Simulation summary

formula; symmetry; case; theory; remark; result; observed
Li2CrO3; P2/c; -; r²SCAN+U; -; enthalpy of formation -2.20 eV/atom; -
Sr2NbHO3; Immm, no. 71; -; r²SCAN linear response; -; "magnon bandwidth from linear-response theory 300 meV; Weiss constant θ from linear-response J_ij -647 K; spin-wave speed c from linear-response exchange parameters 149.1 km s⁻¹"; -
RbAgCuF5; C2/c, no. 15; -; r²SCAN; -; "highest magnetic moment on any atom 1.03 Bohr magnetons; absolute value of the spin polarization at E_F 0.0 %"; -
V2O3; P21/m, no. 11; -; r²SCAN+U; -; "density 3.78 g/cc; ΔE vs. competing phases 173 meV/atom"; V2O3 (corundum, R-3c): density = 4.87 g/cm³ (given as specific gravity)
ordered CdBr0.75Cl1.25; R3m, no. 160; -; HSEsol; -; volume per atom 27.6 Å3/atom; -
YbBiO4; Fddd, no. 70; -; r²SCAN; -; "density 9.93 g/cc; atomization energy per atom 4.56 eV/atom"; -
NaNbOBr4; P1; -; r²SCAN+rVV10; -; enthalpy of formation -1.61 eV/atom; -
CsPbBiBr6; P21, no. 4; gap: HSE06, wavelength: 589, thickness: 500; r²SCAN+rVV10 with independent particles and HSE06's gap, at long wavelengths; -; "index of refraction n(λ → ∞) at the independent-particle level 2.14; zero-frequency birefringence at the independent-particle level 0.030"; -
CsKBiAs; P212121; -; r²SCAN+rVV10; -; enthalpy of formation -0.53 eV/atom; -
CoMnF6; C2/c; -; r²SCAN+U; -; volume per atom 16.9 Å3/atom; -
CrTaV2O6; R3, no. 146; -; HSE06; -; computed band gap E_g 1.98 eV; -
K3NiSiO5; Cmc21, no. 36; -; r²SCAN; -; "density 2.82 g/cc; ΔE vs. competing phases 68 meV/atom; atomization energy per atom 4.60 eV/atom"; -
Ra2FeMoO6; P63mc, no. 186; -; r²SCAN; the magnetic order is undecided; total magnetic moment per atom 0.40 Bohr magnetons per atom; -
CuMnTeO6; C2; -; r²SCAN; -; total magnetic moment per atom 0.22 Bohr magnetons per atom; -
RaBaPo2; R-3m; -; r²SCAN, Reuss's bound at 300 K; -; bulk modulus in the Reuss approximation at T = 300 K from the r2SCAN meta-GGA 25.2 GPa; -
Ba2Pd6Zn11; R-3m, no. 166; -; r²SCAN; -; "density 8.36 g/cc; atomization energy per atom 2.81 eV/atom; density of states at the Fermi energy 0.44 per eV per atom"; -
MgFe2As2; Pmma, no. 51; -; r²SCAN; -; "highest magnetic moment on any atom 2.80 Bohr magnetons; saturation magnetization 0.00 T; min(E_non-FM) − E_FM -151 meV per magnetic atom"; -
ZrAl; P4/mmm, no. 123; -; r²SCAN; -; computed band gap E_g 0.00 eV; ZrAl (Cmcm): band gap = 0 eV (metallic, no gap)
FeAsO3; R-3, no. 148; -; r²SCAN+rVV10; -; total magnetic moment per atom 0.00 Bohr magnetons per atom; -
Ca4BiBr5; C2/m, no. 12; gap: HSE06, wavelength: 589, thickness: 500; r²SCAN+rVV10 with independent particles and HSE06's gap, where absorption reaches 1 per μm; by direct transitions alone, 0.05 eV above the indirect gap; absorption onset (α = 1 μm⁻¹) 1.84 eV; -
KNaO; I-4; -; r²SCANh; -; volume per atom 17.6 Å3/atom; -
KCo2ScO4; P-3m1, no. 164; -; r²SCAN+rVV10; -; volume per atom 12.4 Å3/atom; -
Rb3AsTe3; P-1, no. 2; -; r²SCAN+rVV10; the crystal is unstable; −ΔE_rxn for O2 uptake 5.14 eV per molecule; -
V3CrSi8; C222, no. 21; non-spin-polarized; r²SCAN; -; "density 4.84 g/cc; atomization energy per atom 4.94 eV/atom; density of states at the Fermi energy 0.47 per eV per atom"; -